- aminated m-HfO2(001) (3.8 μ-NH2 and 3.8 μ-OH per nm²), reaction [C6H6N]* + MoO2Cl2 → Cl* + [C6H6N]MoO2Cl at a full inhibitor layer of aniline (bound by aniline + NH2* → C6H6N* + NH3; 3.8 per nm²), less one molecule per cell,, 1.06 nm² periodic slab model: HSE06-D3(BJ)//r2SCAN+rVV10 (remark: not checked against measurements; the slab has a lower form) reaction energy including product desorption, relative to the separated reactants 0.58 eV